| Formula | Space group | Case | Theory | Result |
|---|---|---|---|---|
| ordered Mg₀.₅Cd₀.₅S₀.₅Se₀.₅ | P4/mmm | (110) surface, film 13.6 angstroms in thickness | DFT-HSE06 | E_vac − E_CBM 4.53 eV |
| manganese(II) fluorosulfate (MnS₂O₆F₂) | P3̄ | atomically thin sheet, 3-layer-thick film | HISS | directionally averaged hole effective mass (harmonic mean) 3.067 m0; maximum site-projected spin moment 4.498 μB |
| Co2AlSi2 | P-3m1 | - | PBEsol+DMFT | maximum long-time d-shell magnetic moment in the paramagnetic phase 0.057 μB; instantaneous d-shell moment (maximum over sites) 1.284 μB |
| ordered Hf₀.₈Ti₀.₂S₀.₂Se₁.₈ | Cm | atomically thin sheet, 1 monolayer | vdW-DF3-opt1 | E_vac − E_CBM 5.47 eV |